First-principles data

- free-standing (-111) slab of monoclinic (P21/c) ZrO2 with 6 cation layers, with 2 H2O taken up on each face, doped with 1 Ge for Zr per 44 Å² cell, dopants in the second cation layer: LDA on r2SCAN+rVV10 geometries (remark: the same calculation in r2SCAN+rVV10 missed its lab check) Ge segregation energy relative to the film centre, negative when favourable -0.110 eV per Ge
- a free-standing (101) film of 6 cation layers cut from anatase (I41/amd) TiO2, 2×1 cell, bare, doped with 1 Ge for Ti per 39 Å² cell, dopants in the outermost cation layer: r2SCAN on r2SCAN+rVV10 geometries (remark: the same calculation in r2SCAN+rVV10 missed its lab check) Ge segregation energy relative to the film centre, negative when favourable 0.089 eV per Ge